Computed values

harmonic transition-state theory on optB88-vdW//rev-vdW-DF2 run on dissociation of adsorbed SiF2N(CH3)2 into adsorbed SiFN(CH3)2 and F on the Si/Ti-terminated Ti5Si3(0001) surface (remark: the same calculation in rev-vdW-DF2 missed its lab check on barriers; the program warned about an electronic state; the barrier may be too low, as DFT didn't follow the whole path) finished: log10 k_f(200 °C) in s⁻¹ = 7.0, log10 k_f(300 °C) in s⁻¹ = 8.0, log10 k_f(400 °C) in s⁻¹ = 8.7, log10 of the reverse rate coefficient in s⁻¹ per surface site at 300 °C, for unit coverages of the reacting species = 0.3
harmonic transition-state theory on optB88-vdW//rev-vdW-DF2 run on reaction Ru(EtCp)(dmpd)* → Ru(CH3C(CH)CHC(CH2)CH3)(EtCp)* + H* on Ru(10-15) precovered with 5.9 NH per nm², 1.69 nm² cell, dmpd: 2,4-dimethylpentadienyl (remark: the same calculation in rev-vdW-DF2 missed its lab check on clean surfaces' barriers; the layer rearranges into a higher form than its reference, and a lower one may exist; the search may have missed a lower arrangement of the layer; may be too fast, as any rise to the separated fragments isn't counted) finished: log10 k_f(200 °C) in s⁻¹ = 11.9, log10 k_f(300 °C) in s⁻¹ = 12.1, log10 k_f(400 °C) in s⁻¹ = 12.3, log10 of the reactive uptake coefficient at 300 °C, excluding site blocking by the layer = 0.0
harmonic transition-state theory on r²SCAN+rVV10//rev-vdW-DF2 run on reaction Rh(Me-amd)(CO)2* → Rh(CH3NC(CH3)NCH2)(CO)2* + H* on Rh(111) precovered with 1.9 Me-amd per nm², 1.57 nm² cell, Me-amd: N,N'-dimethylacetamidinate (remark: the same calculation in rev-vdW-DF2 missed its lab check on clean surfaces' barriers; the slab's lower magnetic state isn't used; may be too fast, as any rise to the separated fragments isn't counted) finished: log10 k_f(200 °C) in s⁻¹ = 3.9, log10 k_f(300 °C) in s⁻¹ = 5.2, log10 k_f(400 °C) in s⁻¹ = 6.1, log10 of the reactive uptake coefficient at 300 °C, excluding site blocking by the layer = 0.0
harmonic transition-state theory on rev-vdW-DF2 run on surface reaction CHCHCHCHCCH* + O* ⟶ CHCHCCHCCH* + OH* on the Ir(100) slab (remark: this method missed its lab check on barriers) finished: common logarithm of the rate constant of the forward reaction in s⁻¹ per site, at 200 °C and unit coverages = 0.8, common logarithm of the rate constant of the forward reaction in s⁻¹ per site, at 300 °C and unit coverages = 2.9, common logarithm of the rate constant of the forward reaction in s⁻¹ per site, at 400 °C and unit coverages = 4.4, log10 of the reverse rate coefficient in s⁻¹ per surface site at 300 °C, for unit coverages of the reacting species = 1.3
harmonic transition-state theory on r²SCAN+rVV10//rev-vdW-DF2 run on the reaction Rh(CH2CHCH2)(CO)* → Rh(CO)* + CH2CHCH2* on Al/Rh-terminated RhAl(110) precovered with 4.9 AlCl per nm², 1.01 nm² cell (remark: the same calculation in rev-vdW-DF2 missed its lab check on clean surfaces' barriers; an adsorbed state may be short-lived) finished: log10 k_f(200 °C) in s⁻¹ = 7.6, log10 k_f(300 °C) in s⁻¹ = 8.6, log10 k_f(400 °C) in s⁻¹ = 9.3
harmonic transition-state theory on r²SCAN+rVV10//rev-vdW-DF2 run on SiH3CH3* → CH3* + SiH3* on Si-terminated CoSi2(111) with 1.8 PF3 nm⁻² preadsorbed, supercell area of 1.12 nm² (remark: the same calculation in rev-vdW-DF2 missed its lab check on clean surfaces' barriers) finished: log10 k_f(200 °C) in s⁻¹ = -5.5, log10 k_f(300 °C) in s⁻¹ = -2.5, log10 k_f(400 °C) in s⁻¹ = -0.4, log10 of the reverse rate coefficient in s⁻¹ per surface site at 300 °C, for unit coverages of the reacting species = -8.5, log10 of the reactive uptake coefficient at 300 °C, excluding site blocking by the layer = -14.7
harmonic transition-state theory on r²SCAN+rVV10//rev-vdW-DF2 run on the reaction Co(tmeda)(C2H4)* → Co(C2H4)* + tmeda* on Co(0001), tmeda: tetramethylethylenediamine (remark: the same calculation in rev-vdW-DF2 missed its lab check on barriers; its magnetic state may differ from rev-vdW-DF2's; the barrier may be too low, as DFT didn't follow the whole path) finished: log10 k_f(200 °C) in s⁻¹ = 1.2, log10 k_f(300 °C) in s⁻¹ = 3.3, log10 k_f(400 °C) in s⁻¹ = 4.7, log10 of the reverse rate coefficient in s⁻¹ per surface site at 300 °C, for unit coverages of the reacting species = 4.1
harmonic transition-state theory on RPBE//rev-vdW-DF2 run on loss of one Br atom from adsorbed MoO2Br2 to the Mo(321) surface, leaving MoO2Br* and Br*, at an aluminum precoverage of 5.4 atoms per nm², supercell area of 1.11 nm² (remark: it may split as it lands; may be too fast, as any rise to the separated fragments isn't counted) finished: log10 k_f(200 °C) in s⁻¹ = 8.1, log10 k_f(300 °C) in s⁻¹ = 8.9, log10 k_f(400 °C) in s⁻¹ = 9.5
harmonic transition-state theory on RPBE//rev-vdW-DF2 run on HN(CH3)2(a) → N(CH3)2(a) + H(a) on the Al-terminated (10-11) face of Ni2Al3 finished: log10 k_f(200 °C) in s⁻¹ = 6.6, log10 k_f(300 °C) in s⁻¹ = 7.8, log10 k_f(400 °C) in s⁻¹ = 8.6, log10 of the reverse rate coefficient in s⁻¹ per surface site at 300 °C, for unit coverages of the reacting species = 1.6, log10 of the reaction probability per gas-surface collision at 300 °C = -4.1
harmonic transition-state theory on RPBE//rev-vdW-DF2 run on reaction AlH3(N(CH3)3)* → AlH3* + N(CH3)3* on Al/Ni-terminated NiAl(110) precovered with 2.1 PF3 per nm², supercell area of 0.94 nm² (remark: only an estimate, as no saddle converged; may be too fast, as any rise to the separated fragments isn't counted) finished: log10 k_f(200 °C) in s⁻¹ = 8.0, log10 k_f(300 °C) in s⁻¹ = 9.1, log10 k_f(400 °C) in s⁻¹ = 9.8, log10 of the reactive uptake coefficient at 300 °C, excluding site blocking by the layer = -0.6
harmonic transition-state theory on rev-vdW-DF2 run on the reaction cyclo[CCCH2CHCCHCH2CH]* → cyclo[CCCHCH2CHCCHCH]* + H* on Pt(111) (remark: this method missed its lab check on barriers) finished: log10 k_f(200 °C) in s⁻¹ = 3.8, log10 k_f(300 °C) in s⁻¹ = 5.5, log10 k_f(400 °C) in s⁻¹ = 6.7, log10 of the reverse rate coefficient in s⁻¹ per surface site at 300 °C, for unit coverages of the reacting species = 4.7
harmonic transition-state theory on r²SCAN+rVV10//rev-vdW-DF2 run on reaction cyclo[C(CH3)(NCH3)N(CH3)SiH]* → SiHN(C(CH3)(NCH3))(CH3)* on Ni(111) (remark: the same calculation in rev-vdW-DF2 missed its lab check on barriers) finished: log10 k_f(200 °C) in s⁻¹ = 8.9, log10 k_f(300 °C) in s⁻¹ = 9.5, log10 k_f(400 °C) in s⁻¹ = 9.9, base-10 logarithm of the reverse reaction rate constant in s⁻¹ at 300 °C = 3.3
harmonic transition-state theory on r²SCAN+rVV10//rev-vdW-DF2 run on splitting of surface-bound CH3C(CH2)N into surface-bound CH3C(CH)N and one hydrogen adatom on the nickel/silicon-terminated (010) face of NiSi (b the shortest axis, c the longest) (remark: the same calculation in rev-vdW-DF2 missed its lab check on barriers) finished: log10 k_f(200 °C) in s⁻¹ = 1.0, log10 k_f(300 °C) in s⁻¹ = 3.2, log10 k_f(400 °C) in s⁻¹ = 4.7, log10 of the reverse rate coefficient in s⁻¹ per surface site at 300 °C, for unit coverages of the reacting species = 2.6
harmonic transition-state theory on RPBE//rev-vdW-DF2 run on reaction Cu(CH3N(CH3)CH2C(CH3)O)(dmap)* → Cu(dmap)* + CH3N(CH3)CH2C(CH3)O* on Al/Cu-terminated θ-CuAl2(101), dmap: 1-dimethylamino-2-propoxide (remark: a bond is so stretched that an adsorbate may be little more than its pieces) finished: log10 k_f(200 °C) in s⁻¹ = 11.2, log10 k_f(300 °C) in s⁻¹ = 11.5, log10 k_f(400 °C) in s⁻¹ = 11.7
harmonic transition-state theory on optB88-vdW//rev-vdW-DF2 run on reaction OH* → H* + O* on Si/Ti-terminated C54-TiSi2(131) (axes a < b < c) (remark: the same calculation in rev-vdW-DF2 missed its lab check on barriers; the surface itself rearranges) finished: log10 k_f(200 °C) in s⁻¹ = 4.3, log10 k_f(300 °C) in s⁻¹ = 5.6, log10 k_f(400 °C) in s⁻¹ = 6.5, log10 of the reverse rate coefficient in s⁻¹ per surface site at 300 °C, for unit coverages of the reacting species = 0.7
harmonic transition-state theory on r²SCAN+rVV10//rev-vdW-DF2 run on the reaction Hdmap* → dmap* + H* on Al/Cu-terminated η2-CuAl(001) (axes b < c < a), Hdmap: 1-dimethylamino-2-propanol, dmap: 1-dimethylamino-2-propoxide (remark: the same calculation in rev-vdW-DF2 missed its lab check on barriers) finished: log10 k_f(200 °C) in s⁻¹ = 9.8, log10 k_f(300 °C) in s⁻¹ = 10.3, log10 k_f(400 °C) in s⁻¹ = 10.7, log10 of the reverse rate coefficient in s⁻¹ per surface site at 300 °C, for unit coverages of the reacting species = 0.9, log10 of the reaction probability per gas-surface collision at 300 °C = 0.0
harmonic transition-state theory on r²SCAN+rVV10//rev-vdW-DF2 run on RuO* -> Ru* + O* on RuAl(110) terminated by both Al and Ru (remark: the same calculation in rev-vdW-DF2 missed its lab check on barriers; the slab's lower magnetic state isn't used) finished: log10 k_f(200 °C) in s⁻¹ = 10.1, log10 k_f(300 °C) in s⁻¹ = 10.4, log10 k_f(400 °C) in s⁻¹ = 10.7, log10 of the reverse rate coefficient in s⁻¹ per surface site at 300 °C, for unit coverages of the reacting species = 5.1
harmonic transition-state theory on RPBE//rev-vdW-DF2 run on MoBr4* + H* → MoBr3* + HBr* on Mo3Si(110) (Si termination, precovered with 14.8 H per nm²), supercell area of 1.35 nm² (remark: the layer rearranges into a higher form than its reference, and a lower one may exist; an adsorbed state may be short-lived; the barrier may be too high, as the path starts above the reactants' lowest state; may be too fast, as any rise to the separated fragments isn't counted) finished: common logarithm of the rate constant of the forward reaction in s⁻¹ per site, at 200 °C and unit coverages = -6.5, common logarithm of the rate constant of the forward reaction in s⁻¹ per site, at 300 °C and unit coverages = -3.1, common logarithm of the rate constant of the forward reaction in s⁻¹ per site, at 400 °C and unit coverages = -0.6
harmonic transition-state theory on optB88-vdW//rev-vdW-DF2 run on reaction Rh(CH2CHCH2)(CO)2* → Rh(CH2CCH2)(CO)2* + H* on Si-terminated MnP-type RhSi(011) (axes b < a < c) precovered with 7.6 CH3 per nm², supercell area of 1.58 nm² (remark: the same calculation in rev-vdW-DF2 missed its lab check on clean surfaces' barriers; the layer rearranges into a higher form than its reference, and a lower one may exist; the barrier may be far too high, as the path may not begin at the reactant's lowest pose; the search may have missed a lower arrangement of the layer; the barrier may be too low, as DFT didn't follow the whole path; may be too fast, as any rise to the separated fragments isn't counted) finished: log10 k_f(200 °C) in s⁻¹ = -4.4, log10 k_f(300 °C) in s⁻¹ = -1.1, log10 k_f(400 °C) in s⁻¹ = 1.3
harmonic transition-state theory on RPBE//rev-vdW-DF2 run on reaction Al(C2H5)2(MeCp)* → Al(C2H5)2* + (MeCp)* on Al-terminated D023-ZrAl3(110) (remark: a reactant or product has no intact minimum; the reactant is unbound in this method, so this means little) finished: log10 k_f(200 °C) in s⁻¹ = 10.6, log10 k_f(300 °C) in s⁻¹ = 10.9, log10 k_f(400 °C) in s⁻¹ = 11.2
harmonic transition-state theory on rev-vdW-DF2 run on the reaction WCl3* → WCl2* + Cl* on W(110) (remark: this method missed its lab check on barriers; the saddle is mainly another motion than the bond's breaking) finished: log10 k_f(200 °C) in s⁻¹ = 8.5, log10 k_f(300 °C) in s⁻¹ = 9.3, log10 k_f(400 °C) in s⁻¹ = 9.8, log10 of the reverse rate coefficient in s⁻¹ per surface site at 300 °C, for unit coverages of the reacting species = 1.6
harmonic transition-state theory on RPBE//rev-vdW-DF2 run on reaction Al(CH3CH(CH2)CH3)3* → Al(CH3CH(CH2)CH3)2* + CH3CH(CH2)CH3* on Al/Sc-terminated Al3Sc(111) precovered with 15.3 Al per nm², supercell area of 2.03 nm² (remark: the surface itself rearranges; an adsorbed state may be short-lived; the layer rearranges into a higher form than its reference, and a lower one may exist; no saddle, as the path falls straight to the products; may be too fast, as any rise to the separated fragments isn't counted; the reactant is unbound in this method, so this means little) finished: log10 k_f(200 °C) in s⁻¹ = 12.0, log10 k_f(300 °C) in s⁻¹ = 12.0, log10 k_f(400 °C) in s⁻¹ = 12.0
harmonic transition-state theory on optB88-vdW//rev-vdW-DF2 run on MoOCl4* → MoCl4* + O* over Si-terminated tetragonal MoSi2(112) in the presence of 6.5 CH3 per nm², supercell area of 1.24 nm² (remark: the same calculation in rev-vdW-DF2 missed its lab check on clean surfaces' barriers; the surface itself rearranges; the layer rearranges into a higher form than its reference, and a lower one may exist; an adsorbed state may be short-lived; the layer has a lower arrangement that the search missed; the saddle has no imaginary mode on a rigid slab; may include a further rebuilding of the surface; may be too fast, as any rise to the separated fragments isn't counted) finished: log10 k_f(200 °C) in s⁻¹ = -1.5, log10 k_f(300 °C) in s⁻¹ = 1.1, log10 k_f(400 °C) in s⁻¹ = 3.0
harmonic transition-state theory on RPBE//rev-vdW-DF2 run on Al(CH3)3* + Ti(CH3)Cl3* -> Al(CH3)3Cl* + Ti(CH3)Cl2* on Al-terminated Al3Ti (110) (remark: the program warned about an electronic state; only an estimate, as no saddle converged; further bonds break past the saddle) finished: common logarithm of the rate constant of the forward reaction in s⁻¹ per site, at 200 °C and unit coverages = -0.8, common logarithm of the rate constant of the forward reaction in s⁻¹ per site, at 300 °C and unit coverages = 1.8, common logarithm of the rate constant of the forward reaction in s⁻¹ per site, at 400 °C and unit coverages = 3.6, log10 of the reverse rate coefficient in s⁻¹ per surface site at 300 °C, for unit coverages of the reacting species = 2.6